## CrB-type CaSi in Cmcm, at 6 GPa
r2SCAN results
calculated VBM–CBM gap: 0.0 eV

## Mg2Zn in I4/mmm
PBEsol results
calculated VBM–CBM gap: 0.0 eV